Calculated properties

isolated Ru⁰–Lu⁰ atom pair, state: lowest found, ratio: interaction energy / unscreened nuclear repulsion energy | scalar-relativistic r2SCAN (remark: not checked against measurements) | V(r)/[Z₁Z₂e²/(4πε₀r)] at a separation of 0.8 Å: 0.0106 | V(r)/[Z₁Z₂e²/(4πε₀r)] at a separation of 0.9 Å: 0.00695 | V(r)/[Z₁Z₂e²/(4πε₀r)] at a separation of 1 Å: 0.00454 | V(r)/[Z₁Z₂e²/(4πε₀r)] at a separation of 1.1 Å: 0.00295 | V(r)/[Z₁Z₂e²/(4πε₀r)] at a separation of 1.2 Å: 0.00190 | V(r)/[Z₁Z₂e²/(4πε₀r)] at a separation of 1.3 Å: 0.00119